{"compound": "HfSn3O8", "space_group": "C2/m", "system": "neutral vacant tin site (site 1 of 2), pure-element reservoirs, 36-atom supercell", "method": "PBEsol", "formation energy [eV]": 12.60}
{"compound": "Cd2I3Cl", "space_group": "R-3m", "system": "sheet, 2 layers", "method": "r²SCAN+D3(BJ)", "ionization potential [eV]": 6.63}
{"compound": "Hg2ZnSTe2", "space_group": "Imm2", "system": "(010) surface, 4.4 Å film", "method": "PBE+D3", "ionization potential [eV]": 4.48}
{"compound": "MoSSe", "system": "atomically thin sheet", "method": "HSE06", "remark": "doubtful", "ionization potential [eV]": 6.44}
{"compound": "body-centered cubic V(311) surface", "system": "5.9-Å-thick slab", "method": "MEAM (force field)", "surface energy [J/m²]": 2.67, "experiment": "V (bcc, Im-3m): mean surface energy = 2.5 J/m²"}
{"compound": "Sn2Si5C5", "space_group": "Cm", "method": "PET-OMat-S (machine-learned potential)", "formation energy [eV per atom]": 0.63}
{"compound": "LuBiAl2O6", "space_group": "R3", "method": "PBEsol", "formation energy [eV per atom]": -2.67}
{"compound": "HgZnS2(11-20) surface", "space_group": "P3m1", "system": "5.9-Å-thick slab", "method": "PBEsol", "computed smallest direct gap [eV]": 1.832}